At the r2SCAN meta-GGA level, zinc-blende AlP (under biaxial strain of +1.6% in the (001) plane) shows a volume of 20.8 Å³ per atom.